- TiSnS4 (C2/m): vdW-DF-cx (remark: doubtful: it includes the strain energy of another functional's geometry) formation energy -0.9 eV atom⁻¹
- Janus SnSSe (P3m1): GGA-PBEsol (remark: doubtful: it includes the strain energy of another functional's geometry) formation energy -0.3 eV atom⁻¹
- InSbSeTe2 (Cm): GGA-PBEsol formation energy -0.2 eV atom⁻¹
- Zn₆GaAl₃O₁₂ (Cm): GGA-PBE formation energy -1.9 eV atom⁻¹
- W2Re2S3Se5 (P3m1): LDA (remark: doubtful: it includes the strain energy of another functional's geometry) formation energy -0.5 eV atom⁻¹
- AlB₃N₄ (Imm2): PET-OMat-S+D3(BJ) (machine-learned potential) formation energy -0.9 eV atom⁻¹
- Na3VS2O9 (P21/m): PBE+U formation energy -2.2 eV atom⁻¹
- SrMgNb₂O₆ (P4/mmm): GGA-PBEsol formation energy -2.6 eV atom⁻¹
- Al₂B₄N₅Sb (Cm): rVV10 formation energy -0.7 eV atom⁻¹
- Sr2ZrTiO6 (I4/m): LDA (remark: doubtful: it includes the strain energy of another functional's geometry) formation energy -3.6 eV atom⁻¹
- PrAlGe (I4₁md): r²SCAN formation energy -0.8 eV atom⁻¹
- TiWSi (P3m1): GGA-PBEsol formation energy 0.0 eV atom⁻¹